First-principles data

We ran PET-OMat-S (machine-learned potential) on an isolated sheet of GaInSSe (ε_biax = -1% in plane) and found that its strain energy is 1.554 meV atom⁻¹ and its avg. in-plane σ2D (tension > 0) is -0.792 N/m.